Calculated properties

At the r2SCAN level, t-phase ZrO₂ (space group P42/nmc) with 6.25 cation% Ga and 6.25 cation% Ta (zero external stress, random alloy modelled by one Zr₂₈Ga₂Ta₂O₆₄ SQS) (remark: the same calculation in r2SCAN+rVV10 missed its lab check; the tetragonal cell is distorted, and is tetragonal only on average; the cell is held, and may deform if free) shows a mean static permittivity (at fixed strain) of 52.5, a lowest principal static permittivity (at fixed strain) of 17.9, a middle principal static permittivity (at fixed strain) of 56.0 and a highest principal static permittivity (at fixed strain) of 83.7. At the PBEsol level, the band of the rock of SiH3 bonded to C (mixed with the motion of the slab's own bonds; skeletal bend at C bonded to four Si; the lower in wavenumber of 2 such; one mode per cell) at the reacting site after the step SiH4(g) → SiH3* + H* (at the two atoms of one dimer (bare Si and bare C)) on clean Si(001)-2×1 (2.4 nm² cell) (remark: the product may have lower forms) shows a harmonic wavenumber of 522 cm-1. According to r2SCAN + spin-orbit coupling, Mg₅Ga₂ in Ibam (r2SCAN-optimized geometry with lattice parameters c < a < b) has a product ρλ of resistivity and mean free path (constant mean free path, along a) of 16.3 ×10⁻¹⁶ Ω m², a product ρλ of resistivity and mean free path (constant mean free path, along b) of 14.8 ×10⁻¹⁶ Ω m², a product ρλ of resistivity and mean free path (constant mean free path, along c) of 16.0 ×10⁻¹⁶ Ω m² and a product ρλ of resistivity and mean free path (constant mean free path, from the conductivity's mean over directions) of 15.7 ×10⁻¹⁶ Ω m². According to detailed balance with unit sticking on r2SCAN+rVV10//rev-vdW-DF2, cyclo[CH₂CH₂CH₂CH₂CH₂CH₂]* on Si-terminated C54-TiSi₂(111) (remark: the same calculation in rev-vdW-DF2 missed its lab check on binding energies) has a log10 of the desorption rate constant in s⁻¹ (200 °C) of 11.1, a log10 of the desorption rate constant in s⁻¹ (300 °C) of 11.7 and a log10 of the desorption rate constant in s⁻¹ (400 °C) of 12.1.